Simulation summary

crystal & symmetry & system & functional & result \\
\hline
CsIrTe$_{2}$ & R$\bar{3}$m & - & r²SCAN+D3(BJ)-ATM & theoretical smallest direct gap 1.241 eV \\
LiAgSe & Cmme & on the lattice of LiAgS & DSH & theoretical smallest direct gap 3.677 eV \\
CaTi2S5 & C2 & - & hybrid DFT (HSE06) & theoretical smallest direct gap 1.518 eV; hole mass (harmonic mean over directions) 1.700 m_e \\
GaAlS2Se & Cm & +2.4% uniaxial strain along [010], other dimensions held & hybrid DFT (HSE06) & theoretical smallest direct gap 3.054 eV \\
Sc6S2Se2Te5 & C2/m & - & rVV10 & theoretical smallest direct gap 0.698 eV \\
K$_{2}$NaOI & P4/mmm & - & DFT (LDA) & theoretical smallest direct gap 1.191 eV \\
Hf$_{2}$N$_{2}$Se & P$\bar{3}$m1 & - & HSEsol & theoretical smallest direct gap 2.741 eV \\
ordered Hg$_{0.5}$Zn$_{0.5}$S$_{0.5}$Se$_{0.5}$ & R3m & - & hybrid DFT (HSE06) & theoretical smallest direct gap 1.210 eV \\
ordered Mg$_{0.5}$Hg$_{0.5}$C$_{2}$N$_{2}$S$_{2}$ & I$\bar{4}$ & - & GW (G0W0@HSE06) & theoretical smallest direct gap 5.285 eV \\
Cs$_{2}$PdC$_{2}$ & P$\bar{3}$m1 & - & GW (G0W0@HSE06) & theoretical smallest direct gap 2.941 eV \\
In$_{3}$Ga$_{4}$P$_{7}$ & R3m & - & HISS & theoretical smallest direct gap 2.019 eV \\
InB$_{3}$P$_{2}$Sb$_{2}$ & P$\bar{4}$m2 & - & hybrid DFT (HSE06) & theoretical smallest direct gap 0.530 eV; shear modulus (Hill average) 77.89 GPa; Young's modulus (Hill average) 187.4 GPa; elastic constant C11 216.8 GPa; elastic constant C12 24.75 GPa; elastic constant C13 63.98 GPa \\